Simulation summary

Crystal & Symmetry & Method & Shear modulus [GPa] & Young's modulus [GPa] & Poisson ratio & Density [g/cm³] & Hydrostatic bulk modulus [GPa] & Universal anisotropy index \\
\hline
CoGa & C2/m & r2SCAN meta-GGA & 71.2 & 185 & 0.30 & 8.94 & 154 & 1.4 \\
AgPdY$_2$ & P4/mmm & r2SCAN meta-GGA & 27.3 & 73.7 & 0.35 & 7.20 & 82.6 & 0.06 \\
Pd$_6$CoMg & P4/mmm & r2SCAN meta-GGA & 45.7 & 125 & 0.37 & 10.2 & 155 & 2.2 \\
BiSbTe$_3$ & P2$_1$/m & r²SCAN+rVV10 & 12.8 & 33.1 & 0.29 & 6.68 & 26.0 & 0.91 \\
CuRhMgSr & R3m & r2SCAN meta-GGA & 24.5 & 63.3 & 0.29 & 5.11 & 48.7 & 0.99 \\
Pt$_2$Pd$_3$Ni$_4$ & C2/m & r2SCAN meta-GGA & 77.1 & 204 & 0.32 & 13.1 & 194 & 0.76 \\
WPt2Au & P4/mmm & r2SCAN meta-GGA & 76.0 & 206 & 0.35 & 20.1 & 232 & 0.35 \\
AlAu$_6$La & P4/mmm & r2SCAN meta-GGA & 16.1 & 46.2 & 0.43 & 13.5 & 110 & 3.8 \\
Hf$_4$AlN$_2$S & P$\bar{6}$m2 & r2SCAN meta-GGA & 112 & 277 & 0.24 & 11.1 & 177 & 0.16 \\
Au$_2$BaGeS$_4$ & C222$_1$ & r2SCAN meta-GGA & 13.7 & 36.3 & 0.32 & 6.09 & 31.3 & 0.98 \\
ScTiCu4In2 & P4/mmm & r2SCAN meta-GGA & 55.1 & 143 & 0.30 & 7.74 & 120 & 1.8 \\
In$_4$Pd$_2$NiSr & R$\bar{3}$m & r2SCAN meta-GGA & 28.9 & 75.6 & 0.31 & 7.81 & 61.4 & 2.0 \\
C$_{10}$H$_{14}$CoN$_8$O$_2$ & P$\bar{1}$ & r²SCAN+rVV10 & 7.5 & 19.6 & 0.31 & 1.67 & 15.0 & 3.2 \\
D022 Pd$_3$Ta & I4/mmm & r2SCAN meta-GGA & 92.5 & 245 & 0.32 & 13.7 & 231 & 0.73 \\
C$_{16}$H$_{16}$Cl$_4$N$_2$O$_6$U & P$\bar{1}$ & r²SCAN+rVV10 & 7.0 & 18.6 & 0.32 & 2.24 & 13.5 & 7.9 \\
AuTi$_4$C$_2$ & Cmcm & r2SCAN meta-GGA & 107 & 270 & 0.26 & 7.32 & 191 & 0.18 \\
Ca6CrN5 & P63/mcm & r2SCAN meta-GGA & 33.1 & 87.5 & 0.32 & 2.93 & 82.5 & 0.61 \\
RhTa$_4$ & I4/m & r2SCAN meta-GGA & 74.2 & 200 & 0.35 & 16.1 & 224 & 0.04 \\
IrSrGe$_2$Si & I4mm & r2SCAN meta-GGA & 50.3 & 129 & 0.28 & 7.68 & 97.8 & 0.02 \\
Mn6NiRh & P4/mmm & r2SCAN meta-GGA & 74.2 & 183 & 0.23 & 7.60 & 115 & 1.3 \\
AuSnAs & C2 & r²SCAN+rVV10 & 29.3 & 75.9 & 0.30 & 8.86 & 44.6 & 4.2 \\
PtLa$_5$Se$_4$ & I4/mmm & r²SCAN+rVV10 & 34.5 & 89.7 & 0.30 & 7.14 & 75.6 & 1.8 \\
BaAl2Te2Se2 & Cccm & r²SCAN+rVV10 & 15.1 & 38.3 & 0.27 & 4.46 & 27.2 & 0.96 \\
In$_3$AgAs$_2$Te$_2$ & P$\bar{4}$m2 & r²SCAN+rVV10 & 18.8 & 50.3 & 0.34 & 5.80 & 51.5 & 0.58 \\